DFT results

Crystal & Symmetry & System & Method & Remark & Result \\
\hline
La2MgO2Se2 & P-4m2 & at 600 K & DFT (r2SCAN) & - & third- to second-order force ratio F3/F2 in percent at classical thermal displacements 23; percent 4-phonon contribution to τ⁻¹ of heat-carrying phonons 14; percentage contribution of tunneling to thermal conductivity 5 \\
Te3Zr & P2_1/m, #11 & - & PBEsol with spin–orbit coupling & - & phonon energy ħω below which 50% of the resistivity ρ(77 K) arises 10 meV \\
GaAlF6 & R-3 & - & DFT (r2SCAN) & - & gallium phonon band centre 265 1/cm; aluminum phonon band centre 459 1/cm; fluorine phonon band centre 348 1/cm \\
Cu2La2O2SSe & P4mm, #99 & - & DFT (r2SCAN) & - & effective longitudinal optical phonon frequency 38 meV \\
In4S5Se & Pmmn, #59 & - & HSE06 with spin–orbit coupling & - & ratio of electrical conductivity to relaxation time at 900 K without doping 0.0029 ×10¹⁸ per Ω m s \\
F15Hf3In & R-3c, #167 & absolute temperature 300 K & DFT (r2SCAN) & - & phonon frequency below which 50% of the heat is carried for a grain size of 100 nm 75 1/cm; phonon frequency below which 90% of the heat is carried for a grain size of 100 nm 187 1/cm \\
AsPtY & P6_3/mmc, #194 & conduction electrons & r2SCAN with spin–orbit coupling & The undoped crystal's own electrons and holes change the coefficient by 10 μV/K or more up to 10²¹ per cm³ at 300 K, up to 10²¹ at 600 K and up to 10²¹ at 900 K, and the second set's often at heavier doping and lower temperature too. Those values hang on the overlap, and on giving electrons and holes the same relaxation time. r2SCAN can close a real gap & Seebeck coefficient at 900 K and a carrier concentration of 1e+18 cm⁻³ -15 uV/K; Seebeck coefficient at 900 K and a carrier concentration of 1e+19 cm⁻³ -15 uV/K; Seebeck coefficient at 900 K and a carrier concentration of 1e+20 cm⁻³ -15 uV/K; Seebeck coefficient at 900 K and a carrier concentration of 1e+21 cm⁻³ -11 uV/K \\
MgC2S2O6F6 & R-3 & electrons & HSE06 with spin–orbit coupling & - & Seebeck coefficient at 900 K and a carrier concentration of 1e+18 cm⁻³ -638 uV/K; Seebeck coefficient at 900 K and a carrier concentration of 1e+19 cm⁻³ -440 uV/K; Seebeck coefficient at 900 K and a carrier concentration of 1e+20 cm⁻³ -246 uV/K; Seebeck coefficient at 900 K and a carrier concentration of 1e+21 cm⁻³ -86 uV/K \\
Tl2HgGeTe4 & I-42m & electrons & HSE06 with spin–orbit coupling & - & Seebeck coefficient at 900 K and a carrier concentration of 1e+18 cm⁻³ -187 uV/K; Seebeck coefficient at 900 K and a carrier concentration of 1e+19 cm⁻³ -265 uV/K; Seebeck coefficient at 900 K and a carrier concentration of 1e+20 cm⁻³ -188 uV/K; Seebeck coefficient at 900 K and a carrier concentration of 1e+21 cm⁻³ -78 uV/K \\
Ba3O9Sn2Ti & P-3m1, #164 & absolute temperature 300 K & DFT (r2SCAN) & - & ω at 50% κph accumulation 64 1/cm; ω at 90% κph accumulation 222 1/cm \\
AgAuIn2O4 & P-6m2 & - & r2SCAN with spin–orbit coupling & The undoped crystal's own electrons and holes change the coefficient by 10 μV/K or more up to 10²⁰ per cm³ at 300 K, up to 10²¹ at 600 K and up to 10²¹ at 900 K, and the second set's often at heavier doping and lower temperature too. Those values hang on the overlap, and on giving electrons and holes the same relaxation time. r2SCAN can close a real gap. HSE06 gives these bands a gap of 0.59 eV & intrinsic carrier density at room temperature 6.1e+19 per cm³; intrinsic carrier density at 600 K 1.1e+20 per cm³; intrinsic carrier density at 900 K 1.7e+20 per cm³ \\
Cd4TeSe3 & P-43m & - & r2SCAN+rVV10 & - & specific heat capacity at room temperature 0.238 J/g·K \\
P6Sn2Sr5 & Pbam, #55 & - & r2SCAN with spin–orbit coupling & The undoped crystal's own electrons and holes change the coefficient by 10 μV/K or more up to 10¹⁸ per cm³ at 600 K and up to 10¹⁹ at 900 K, and the second set's often at heavier doping and lower temperature too. Those values, of which some even have their sign reversed, hang on the gap, and on giving electrons and holes the same relaxation time. r2SCAN usually makes a gap too narrow. HSE06 gives these bands a gap of 1.02 eV & intrinsic thermopower at 600 K -204 uV/K; intrinsic thermopower at 900 K -176 uV/K \\
AlBa3O4 & Pnma, #62 & - & DFT (r2SCAN) & without LO-TO splitting & highest Γ-point phonon frequency 749 1/cm \\
NpBr3 & P63/m & - & r2SCAN+rVV10 and HSE06 & - & highest longitudinal-optic (LO) polar mode frequency 164 1/cm \\
Ca3Se2Te & P-3m1, #164 & conduction electrons & HSE06 with spin–orbit coupling & - & Seebeck coefficient at 600 K and a carrier concentration of 1e+18 cm⁻³ -575 uV/K; Seebeck coefficient at 600 K and a carrier concentration of 1e+19 cm⁻³ -377 uV/K; Seebeck coefficient at 600 K and a carrier concentration of 1e+20 cm⁻³ -189 uV/K; Seebeck coefficient at 600 K and a carrier concentration of 1e+21 cm⁻³ -58 uV/K \\
GeO8S2 & C2/c, #15 & - & r2SCAN and r2SCAN+rVV10 & - & ε(0) 4 \\
MnS5Sr2Y & Cmc2_1, #36 & absolute temperature 600 K & DFT (r2SCAN) & - & ω at 50% κph accumulation 44 1/cm; ω at 90% κph accumulation 128 1/cm \\
CrS3Sm & Pnma, #62 & - & DFT (r2SCAN) & - & rms vibrational amplitude of S in the a direction at 298 K 0.078 Å; rms displacement u_rms of S along [010] at T = 298 K 0.075 Å; rms vibrational amplitude of sulfur in the c direction at 298 K 0.076 Å \\
AgInSe2 & R-3m, #166 & - & r2SCAN with spin–orbit coupling & The undoped crystal's own electrons and holes change the coefficient by 10 μV/K or more up to 10²¹ per cm³ at 300 K, up to 10²¹ at 600 K and up to 10²¹ at 900 K, and the second set's often at heavier doping and lower temperature too. Those values hang on the overlap, and on giving electrons and holes the same relaxation time. r2SCAN can close a real gap. HSE06 gives these bands a gap of 0.15 eV & intrinsic carrier density at room temperature 1.5e+20 per cm³; intrinsic carrier density at 600 K 2.5e+20 per cm³; intrinsic carrier density at 900 K 3.7e+20 per cm³ \\
SSe3W2 & P-6m2, #187 & absolute temperature 300 K & r2SCAN+rVV10 & - & ω at 50% κph accumulation 81 1/cm; ω at 90% κph accumulation 127 1/cm \\
O6SiSrTe & P312, #149 & absolute temperature 600 K & DFT (r2SCAN) & - & a-axis lattice thermal conductivity 6.1 W/m-K; κL,b 6.1 W/m-K; lattice thermal conductivity κl in the c direction 3.0 W/m-K \\
Zr3NiN & Cmcm & - & DFT (r2SCAN) & - & Tc with μ* = 0.10 0.19 K; Tc with μ* = 0.16 0.00 K \\
Li16N8Nb2O & R-3, #148 & - & DFT (r2SCAN) & - & rms vibrational amplitude of nitrogen in the c direction at 298 K 0.077 Å; rms vibrational amplitude of nitrogen in a direction perpendicular to c at 298 K 0.078 Å \\